DFT results

At the DFT (PBEsol) level, ScGeSe2I [I-4m2] (-0.8% biaxial strain in the (001) plane) shows a calculated smallest direct gap of 0.843 eV.
At the WC level, SnSi2C3 [Cm] shows a me* of 0.30 m₀.
At the PET-OMAD-S (machine-learned potential) level, ZnMgO2 [P3m1] (-2.4% uniaxial strain along [11-20]) shows an energy difference ΔE with respect to the unstrained lattice of 2.630 meV/atom and a uniaxial stress (+ tensile, − compressive) of -2.997 GPa.
According to GFN1-xTB (tight binding), 4H-Ge (+3.6% shear strain between [1-100] and [11-20]) has a softest optical mode frequency at q = 0 (negative if unstable) of 40.85 1/cm.
At the DFT-LDA level, CuMg4O5 [I4/mmm] (+2% biaxial strain in the (001) plane) shows a volume per atom of 9.4 Å³/atom.
According to DFT (PBE), GeSiO4 [P2_1] (at 3 GPa) has a me* of 0.52 m₀.
According to PBE+U, V3MnCa4O13 [R3m] has a magnetization M of 0.19 μB per atom.
According to DFT (PBE), B2 AlSc [Pm-3m] has a K0 of 76 GPa.